Formula & Case & Method & Remark & Energy released on binding a free Br atom, with the defect in charge state 0 both before and after [eV] & Energy required to remove the bound Br as a free atom when the Fermi level lies at the 4H-SiC valence band maximum (VBM) [eV] & Energy cost of removing the bound Br as a free atom with EF at mid-gap of 4H-SiC [eV] & Bromine binding energy referenced to the isolated atom in the n-type limit (Fermi energy at the CBM of 4H-SiC, positive if favorable) [eV] \\
\hline
C dangling bond with three Si neighbors and an added Br atom near the polar 4H-SiC/SiO2 interface & distance from interface 2 1.0 Å, within 4H-SiC, (000-1) C-face in contact with SiO2 & HSE06 & one site in one model; the site was built around H, so may be tight; a lower structure may be missing; not checked against measurements & 0.56 & 0.56 & 0.56 & -0.81 \\